Calculated properties

monoclinic HfO2 (P21/c), Sr on Hf's site next to interstitial Li, net spin 0 μB at charge +1 and 1 μB at charge 0; DD-r²SCAN (remark: one charge is never the lowest (negative U); the carrier changes its orbital on the way; one vibration describes it poorly; the host also self-traps holes; from an extrapolated curve; such barriers missed their lab check, and real ones can be far lower); Eb,p (classical, CC diagram, q = 0 before capture): 1.08 eV; Marcus barrier for valence-band hole capture by the 0 charge state: 0.29 eV